Task: estimate the r2SCAN meta-GGA result for MnFe2Pt3 [P4/mmm] (remark: not the ground state).
Answer: elastic constant C44 82.24 GPa and largest spin moment on one atom 4.144 μB

Task: estimate the PET-OMat-S (machine-learned potential) result for EuSnSeTe [R-3m].
Answer: elastic constant C44 32.73 GPa, Poisson's ratio (Hill average) 0.283, longitudinal speed of sound in a polycrystal 3.286 km/s, transverse speed of sound in a polycrystal 1.809 km/s and elastic Debye temperature 189.8 K

Task: estimate the DFT (PBEsol) result for Sn5Se4Te [I4/mmm].
Answer: elastic constant C44 14.35 GPa, Poisson's ratio (Hill average) 0.276, longitudinal speed of sound in a polycrystal 3.795 km/s, transverse speed of sound in a polycrystal 2.110 km/s and elastic Debye temperature 232.3 K

Q: What does PET-OMat-S (machine-learned potential) give for ScTa2Zn6 [P6/mmm]?
A: The elastic constant C44 is 67.68 GPa, the Poisson's ratio (Hill average) is 0.251, the longitudinal speed of sound in a polycrystal is 4.801 km/s, the transverse speed of sound in a polycrystal is 2.769 km/s and the elastic Debye temperature is 363.5 K.

Q: What does DFT (PBEsol) give for AlGa2As2Sb [P3m1]?
A: The elastic constant C44 is 31.28 GPa, the Poisson's ratio (Hill average) is 0.265, the Vickers hardness (empirical estimate) is 5.142 GPa, the longitudinal speed of sound in a polycrystal is 4.668 km/s, the transverse speed of sound in a polycrystal is 2.640 km/s and the elastic Debye temperature is 299.7 K.

Q: What does PET-OMAD-S (machine-learned potential) give for Mg2Zn4SeTe5 [P3m1]?
A: The elastic constant C44 is 14.16 GPa, the Poisson's ratio (Hill average) is 0.322, the longitudinal speed of sound in a polycrystal is 3.712 km/s, the transverse speed of sound in a polycrystal is 1.901 km/s and the elastic Debye temperature is 207.2 K.

Task: estimate the SevenNet-0 (machine-learned potential) result for CaIn3Zn [I4mm].
Answer: elastic constant C44 4.95 GPa and Poisson's ratio (Hill average) 0.432

Q: What does MACE-MPA-0 (machine-learned potential) give for NbVN [P31m]?
A: The elastic constant C44 is 58.36 GPa, the Poisson's ratio (Hill average) is 0.361, the longitudinal speed of sound in a polycrystal is 6.812 km/s, the transverse speed of sound in a polycrystal is 3.175 km/s and the elastic Debye temperature is 462.3 K.

Task: estimate the SevenNet-l3i5 (machine-learned potential) result for RhNiAl2 [P4/mmm].
Answer: elastic constant C44 59.74 GPa, Poisson's ratio (Hill average) 0.384, longitudinal speed of sound in a polycrystal 5.867 km/s, transverse speed of sound in a polycrystal 2.542 km/s and elastic Debye temperature 363.5 K

Q: What does PET-OMAD-S+D3(BJ) (machine-learned potential) give for InSiTe3 [R-3]?
A: The elastic constant C44 is 12.39 GPa, the highest zone-centre vibration of the computed cell is 481.2 cm⁻¹ and the Poisson's ratio (Hill average) is 0.302.

Task: estimate the MACE-MPA-0 (machine-learned potential) result for MnNi2Zn4 [R-3m].
Answer: elastic constant C44 30.91 GPa, Poisson's ratio (Hill average) 0.306, longitudinal speed of sound in a polycrystal 4.349 km/s, transverse speed of sound in a polycrystal 2.300 km/s and elastic Debye temperature 322.6 K

Task: estimate the PET-MAD-S 1.6 (machine-learned potential) result for Y3LiAl3Ge2 [P-62m].
Answer: elastic constant C44 71.71 GPa, Poisson's ratio (Hill average) 0.208, longitudinal speed of sound in a polycrystal 5.433 km/s, transverse speed of sound in a polycrystal 3.298 km/s and elastic Debye temperature 399.0 K

Task: estimate the SevenNet-0 (machine-learned potential) result for MgCdZn3Se5 [R3m].
Answer: elastic constant C44 15.28 GPa, Poisson's ratio (Hill average) 0.344, longitudinal speed of sound in a polycrystal 3.944 km/s, transverse speed of sound in a polycrystal 1.923 km/s and elastic Debye temperature 218.4 K

Task: estimate the DFT (PBEsol) result for CrAg3S4 [P-43m].
Answer: elastic constant C44 6.62 GPa, largest spin moment on one atom 1.235 μB, Poisson's ratio (Hill average) 0.351, longitudinal speed of sound in a polycrystal 3.200 km/s, transverse speed of sound in a polycrystal 1.532 km/s and elastic Debye temperature 174.3 K

Task: estimate the PET-OMat-S (machine-learned potential) result for Ti2Ru4IrAl3 [P4mm].
Answer: elastic constant C44 95.21 GPa, Poisson's ratio (Hill average) 0.280, longitudinal speed of sound in a polycrystal 6.149 km/s, transverse speed of sound in a polycrystal 3.401 km/s and elastic Debye temperature 467.7 K

Q: What does PET-OMAD-S (machine-learned potential) give for Pt2MgGa [P4/mmm]?
A: The elastic constant C44 is 68.06 GPa, the Poisson's ratio (Hill average) is 0.334, the longitudinal speed of sound in a polycrystal is 4.071 km/s, the transverse speed of sound in a polycrystal is 2.034 km/s and the elastic Debye temperature is 275.5 K.